Computed values

hydroxylated (101) face of α-cristobalite SiO₂ with 4.9 OH nm⁻² present as single silanols, band of the O-H stretch of weakly hydrogen-bonded OH bonded to Si (one mode per cell) at the reacting site after the step O-H* + Hf(MeCp)2Me(OMe) → O-Hf(MeCp)Me(OMe)* + MeCpH, cell area 1.6 nm²
functional: DFT (PBEsol)
remark: not checked against measurements; the product may have lower forms; rough, from few k-points
infrared intensity (per cell, summed over both in-plane directions): 390 km/mol

(010)-oriented β-Ga₂O₃ with a hydroxylated surface (terminal OH: 5.8 × 10¹⁴ cm⁻², bridging OH: 5.8 × 10¹⁴ cm⁻²), C atom (in C3H9Si; bonded to 3 H and Si; one of 3 alike) of reacted SiMe3Cl (split into C3H9Si (on O) and Cl (on Ga)), 0.73 nm⁻² coverage
functional: PBEsol ΔSCF on r2SCAN+rVV10 geometries
remark: its lab check passed, but had no case like this; other products may be lower
core-level C 1s binding energy (from the vacuum level of the adsorbate-free surface, calibrated to one measured line): 289.38 eV

reaction CH₃CH₂I* → C₂H₅* + I* on Ru(0001) precovered with 0.6 p-cymene per nm², 1.59 nm² cell, cymene: p-cymene
functional: harmonic transition-state theory on optB88-vdW//rev-vdW-DF2
remark: the same calculation in rev-vdW-DF2 missed its lab check on clean surfaces' barriers
log10 of the forward rate constant in s⁻¹ (200 °C): 8.9
log10 of the forward rate constant in s⁻¹ (300 °C): 9.6
log10 of the forward rate constant in s⁻¹ (400 °C): 10.1
log10 of the backward rate constant in s⁻¹ (300 °C, per site at unit coverages): -2.6

the transition state for diffusion of F into the Si-terminated tetragonal WSi2(112) surface, the most weakly bound atom of an adsorbed layer of 4.8 F atoms/nm² (4 per cell), with the others left on the surface, between its most stable site up to 2.15 Å deep and that 2.15 to 4.3 Å deep
functional: rev-vdW-DF2
height of F above the clean surface's top atoms: -4.33 Å
distance from F to the nearest Si: 1.64 Å
distance from F to the nearest W: 2.13 Å
distance from F to the nearest other F of the layer: 6.62 Å
Bader charge of F: -1.01 e

initially bare Si0.5Ge0.5(100), with buckled dimers (p(2×2)), after adsorbing 0.8 HF per nm², 1.23 nm² cell
functional: r2SCAN+rVV10
remark: from a provisional projection; one random arrangement of the alloy
mean ICOHP of the intact back bonds to Ge before the modification (surface Si bonded to 1 F of the added atoms): -5.56 eV
mean ICOHP of the intact back bonds to Ge after the modification (surface Si bonded to 1 F of the added atoms): -5.36 eV

a free-standing (101) film of 6 cation layers cut from anatase (I41/amd) TiO2, 2×1 cell, bare, doped with 1 La for Ti and 1 F for O per 39 Å² cell, dopants in the second cation layer
functional: LDA on r2SCAN+rVV10 geometries
remark: not checked against measurements
solution energy (taking up hexagonal La2O3 and HF and giving off rutile TiO2 and H2O): 0.693 eV per La
change on doping in the vacuum-level step (face near the dopants minus far face): -0.58 eV

orthorhombic-phase Hf₀.₅Zr₀.₅O₂ layer contacted on both sides by W(001), with oxygen added at 6.0 atoms nm⁻², W atom (bonded to 1 N at 1.90 Å, 1 O at 1.94 Å and 5 W at 2.61 to 3.27 Å; bonded to the added N; in the electrode's outer plane that the polarization points towards) at interstitial N (in the electrode's outer plane that the polarization points towards) in a stack
functional: LAK ΔSCF on r2SCAN geometries
remark: atoms' shifts narrowly missed their lab check; one small model of the interface; the stack has a lower, rebuilt form; atoms move off their sites
core-level W 4f7/2 binding energy (from the Fermi level, calibrated to one measured line): 31.58 eV
core-level W 4f binding-energy shift (relative to the mean line inside the electrode without the defect): 0.55 eV

Al(N(CH3)2)2(iPr-amd) adsorbed on Al-terminated NiAl(100), iPr-amd: N,N'-diisopropylacetamidinate
functional: rev-vdW-DF2
zero-point energy change on adsorption: 0.02 eV
work function change on adsorption (one adsorbate per 1.49 nm²): -0.77 eV
highest harmonic wavenumber of the adsorbate: 3099 cm-1

In–O bond cleavage in InF₂(H₂O)-OIn(OH)₂(H₂O) (a cluster model of In₂O₃) by OH⁻ in aqueous solution, 1 M etchant, +3 explicit H2O, hydrolytic cleavage
functional: PBE0-D3(BJ)/SMD//B3LYP-D4
remark: this method missed its lab check; the metal has fewer neighbors than in many solids, so may react far more easily than its film; the metal may hold too few waters; ωB97M-V's barriers on metals are below measured ones; forms with a further bridge, which can be much lower, were left out
Gibbs energy barrier at 25 °C (largest rise from the reactants or any minimum reached first): 26.8 kJ/mol
log10 of the Eyring rate per bond in s⁻¹ (25 °C, 1 mol/L of etchant): 8.1

amorphous indium-gallium oxide (3:1 In:Ga), O atom (bonded to 3 In; to 4 In without the defect; 2.37 Å from the defect) (the higher in coupling of 2 such) at interstitial H (charge -1; as a hydroxyl; nearest metals In at 2.4 Å, In at 2.6 Å, In at 2.8 Å, In at 2.8 Å and In at 3.5 Å)
functional: DFT (r2SCAN)
remark: such values missed their lab check; a learned potential made the glass; it may ionize in a larger cell; metals trap two of the electrons, and in HSE06 such forms are almost never as stable as charge +1; includes a lasting rearrangement of the glass
quadrupole coupling C_Q of ¹⁷O: 5.60 MHz
field-gradient asymmetry η: 0.15

vitreous CaMgSi₂O₆, reaction Ca-O + H2 → Ca-H + H-O of one molecule with one Ca-O bond, at one 2.45 Å bond picked for a low product, with the attacked Ca bonded to 5 O, and the leaving O to 1 Si, 1 Mg and 1 Ca at angles of 98° and 137° to the bond
functional: r2SCAN on r2SCAN+rVV10 geometries
remark: the same calculation in r2SCAN+rVV10 missed its lab check on reaction energies; a learned potential made the glass; other bonds change too; the search is unsure in glasses with a metal
reaction energy (from the free gas and the empty glass, negative if favourable): 0.83 eV

initially bare rutile GeO2(110), after replacing 5.6 O per nm² by S, 1.07 nm² cell
functional: r2SCAN+rVV10
remark: a rebuilt layer, which a real surface needn't reach; sensitive to the slab's thickness
number of broken back bonds in the cell: 2